DFT results

[DFT-HSE06] monoclinic ZrO2 (space group P21/c), Ti on Zr's site next to Y on Zr's site: μ_spin(q = 0) = 1 μ_B, μ_spin(q = -1) = 0 μ_B, μ_spin(q = -2) = 1 μ_B
[DFT-HSE06] beta-Si3N4, Al_{Si}–O_{i} complex (remark: the host may rearrange around Al_Si–O_i(-3)): μ_spin(q = -3) = 0 μ_B
[DFT-HSE06] quartz (SiO2) (space group P3_221, No. 154), Zr_{Si}–H_{i} complex: μ_spin(q = +1) = 0 μ_B, μ_spin(q = -1) = 0 μ_B
[DFT-HSE06] monoclinic HfO2 (space group P2_1/c, No. 14), Lu_{Hf}–Si_{Hf} complex: μ_spin(q = 0) = 1 μ_B, μ_spin(q = -1) = 0 μ_B
[DFT-HSE06] As1 Ga1, S_{As}–V_{Ga} complex (remark: another spin is within 0.1 eV): μ_spin(q = 0) = 2 μ_B
[DFT-HSE06] wurtzite AlN (space group P63mc), Ge on Al's site next to Hf on Al's site: μ_spin(q = +2) = 0 μ_B, μ_spin(q = 0) = 0 μ_B, μ_spin(q = -1) = 1 μ_B, μ_spin(q = -2) = 0 μ_B
[DFT-HSE06] monoclinic Ga2O3, In_{Ga}–V_{Ga} complex (remark: In_Ga–v_Ga can rearrange into a lower defect; another spin is within 0.1 eV): μ_spin(q = 0) = 3 μ_B
[DFT-HSE06] 4H-SiC (space group P63mc), F on C's site: μ_spin(q = +3) = 0 μ_B, μ_spin(q = +1) = 0 μ_B, μ_spin(q = 0) = 1 μ_B, μ_spin(q = -1) = 0 μ_B
[DFT-HSE06] wurtzite GaN (space group P63mc), Fe on Ga's site: μ_spin(q = 0) = 5 μ_B, μ_spin(q = -1) = 4 μ_B
[DFT-HSE06] diamond cubic Si (space group Fd-3m), Pd on Si's site: μ_spin(q = +2) = 0 μ_B, μ_spin(q = +1) = 1 μ_B
[DFT-HSE06] theta-Al2O3, Mg_{Al}–N_{O} complex (remark: Mg_Al–N_O(+3) has rearranged away from the named sites; the host may rearrange around Mg_Al–N_O(+3)): μ_spin(q = +3) = 1 μ_B
[DFT-HSE06] rutile (TiO2), Al_{Ti} (remark: sensitive to the host's soft mode): μ_spin(q = +1) = 2 μ_B, μ_spin(q = 0) = 1 μ_B, μ_spin(q = -1) = 0 μ_B
[DFT-HSE06] hafnon (HfSiO4), F_{O}–V_{Si} complex (remark: the host may rearrange around F_O–v_Si(0); F_O–v_Si can rearrange into a lower defect): μ_spin(q = 0) = 1 μ_B